DFT results

Q: What does DFT (PBEsol) give for the C_O defect (3-fold site) in fergusonite GdNbO4 (substituted fraction x = 1/16) (remark: doubtful: a label or description may not fit the structure that was computed)?
A: The lattice parameter a is 7.778 Å, the cell length c is 5.409 Å and the average distance from the dopant site to its nearest neighbor is 2.058 Å.

Task: estimate the DFT (LDA) result for the Sc_Cu defect in cubic Cu3N (substituted fraction x = 1/24) (remark: doubtful: the moment doesn't fit the electron count, so bands are partly filled on this k-mesh).
Answer: net spin magnetization integrated over the cell 0.591 μB and maximum local spin moment 0.129 μB

Task: estimate the DFT (PBEsol) result for BaGaSbF (P4/nmm, no. 129).
Answer: E_form -1.75 eV per atom

Task: estimate the M11 result for Pb6S2SeTe3 (C2).
Answer: computed widest gap in the density of states around EF 5.652 eV and computed energy gap between occupied and unoccupied states 5.652 eV

Task: estimate the hybrid DFT (HSE06) result for SrCa2Te3 (Immm).
Answer: V/N 34.1 Å³ per atom

Q: What does PET-OMat-S (machine-learned potential) give for a (11-20)-oriented surface of NiAgCu2In2 (P3m1, no. 156) (film thickness 8.8 Å)?
A: The surface energy per unit area is 0.83 J m-2.

Q: What does DFT (PBEsol) give for a (010) slab of Ba3In2Bi4 (≈7-Å-thick layer, indices in the ordered crystal's lattice basis)?
A: The VBM depth below vacuum is 3.46 eV.

Q: What does DFT (LDA) give for L10 VIr?
A: The mean density of states in a window of roughly ±0.4 eV centred on EF is 1.091 states/eV per atom.